orthorhombic ZrTi3N2 (Imma)
functional: HSE12+SOC
volume per atom: 13 A^3/atom

Hf2Ti3Ir (R-3m)
functional: HSE06
lowest optical phonon frequency at Γ (imaginary shown as negative): 90.27 cm-1

monoclinic Co2SbAsTe2 (P2_1)
functional: HSE06
average Te-site bond length (4 nearest neighbors): 2.597 Å

trigonal Pd2In2Sn (P-3m1)
functional: PBEsol
elastic stiffness coefficient c33: 191.5 GPa
elastic stiffness coefficient c44: 38.57 GPa
Drude ħω_p (rms average over x, y and z): 5.252 eV
intraband plasma frequency ωp (E ∥ ab): 5.821 eV
c-axis unscreened plasma energy: 3.870 eV
mean ρ0 × λ over crystal directions: 17.27 10⁻¹⁶ Ω m²

monoclinic BaNi2Ga2 (C2/m)
functional: r2SCAN
formation energy from the elements: -0.4 eV/atom

tetragonal Cd3Mn2SeTe4 (I-4m2), in the Cd3Zn2SeTe4 lattice
functional: PET-OMat-S+D3(BJ) (machine-learned potential)
lowest optical phonon frequency at Γ (imaginary shown as negative): 22.39 cm-1

tetragonal TiNbO4 (I-4m2)
functional: HSE06
computed energy band gap: 0.0 eV

trigonal GaSbNP (P3m1)
functional: HISS
volume per atom: 18 A^3/atom